Simulation summary

At the TASK level, Ga vacancy near the interface of coherently strained Al$_{0.5}$Ga$_{0.5}$N on GaN(0001) (1.0 Å into the Al$_{0.5}$Ga$_{0.5}$N from interface 2, the N-face (000$\bar{1}$) of GaN against Al$_{0.5}$Ga$_{0.5}$N, site bonded to 4 N) (remark: one site in one model; shallow levels aren't counted) shows a stable charge with the Fermi level at the VBM of GaN of 0.00 e and a stable charge with the Fermi level at the CBM of GaN of -3 e. At the r2SCAN level, F on N's site with added H near the interface of Si3N4 on the polar faces of GaN (distance from interface 1 1.2 Å, within GaN, (0001) Ga-face in contact with Si$_{3}$N$_{4}$) (remark: one site in one model; shallow levels aren't counted; its depth differs with its charge) shows a stable charge with the Fermi level at the VBM of GaN of 3 e and a stable charge with the Fermi level at the CBM of GaN of 1 e. At the HISS level, the nitrogen-vacancy–fluorine complex near the interface of Al$_{2}$SiO$_{5}$-capped GaN(0001) (distance from interface 1 1.5 Å, within GaN, (0001) Ga-face in contact with Al$_{2}$SiO$_{5}$) (remark: one site in one model; shallow levels aren't counted; its depth differs with its charge) shows a stable charge with the Fermi level at the VBM of GaN of 2 e and a stable charge with the Fermi level at the CBM of GaN of 0.00 e. According to TASK, Ga vacancy near the interface of coherently strained Al$_{0.25}$Ga$_{0.75}$N on GaN(0001) (1.6 Å into Al$_{0.25}$Ga$_{0.75}$N from interface 1, Ga-face (0001) GaN against Al$_{0.25}$Ga$_{0.75}$N, site bonded to 4 N) (remark: one site in one model; shallow levels aren't counted; the defect moves or rebonds away from this site) has a stable charge with the Fermi level at the VBM of GaN of 3 e and a stable charge with the Fermi level at the CBM of GaN of -3 e. According to r2SCAN, a Ga vacancy near the GaN(0001)/Al$_{2}$O$_{3}$ interface (distance from interface 1 0.8 Å, within GaN, (0001) Ga-face in contact with Al$_{2}$O$_{3}$) (remark: one site in one model; shallow levels aren't counted; the defect moves or rebonds away from this site; includes a wider rearrangement of the stack) has a stable charge with the Fermi level at the VBM of GaN of 3 e and a stable charge with the Fermi level at the CBM of GaN of -3 e. According to r2SCAN, a Ga vacancy near the GaN(0001)/HfO$_{2}$ interface (4.2 Å into GaN from interface 2, N-face GaN (000$\bar{1}$) / HfO$_{2}$, 4-fold N coordination) (remark: one site in one model; shallow levels aren't counted; the defect moves or rebonds away from this site; includes a wider rearrangement of the stack) has a stable charge with the Fermi level at the VBM of GaN of 3 e and a stable charge with the Fermi level at the CBM of GaN of -3 e. According to TASK, the nitrogen-vacancy–hydrogen complex near the interface of SiO$_{2}$-capped GaN(1$\bar{1}$00) (0.5 Å from interface 1 on the GaN side) (remark: one site in one model; shallow levels aren't counted; the passivant doesn't stay bonded at the defect; includes a wider rearrangement of the stack; its depth differs with its charge) has a stable charge with the Fermi level at the VBM of GaN of 4 e and a stable charge with the Fermi level at the CBM of GaN of -2 e.